First-principles data

crystal; symmetry; case; method; ionization energy (IE) calculated with a semilocal XC functional [eV]; CBM depth below vacuum (semi-local functional) [eV]
olivine-type Cd2GeO4; Pnma; (100) surface, against: water; DFT (r2SCAN); 6.19; 4.43
AgAl3As2Se2; P-4m2; (114) surface; r²SCAN+rVV10; 5.47; 3.75
NaAlTe2; No. 122; (101) surface, against: water; r²SCAN+rVV10; 5.67; 2.85
KLiTe; No. 129; (001) surface; DFT (r2SCAN); 3.26; 0.05